Computed values

Zr12Co6In (space group Im-3) by r2SCAN meta-GGA -> reflectance (450 nm) 57 %, reflectance (550 nm) 53 %, reflectance (633 nm) 54 %, reflectance (650 nm) 54 %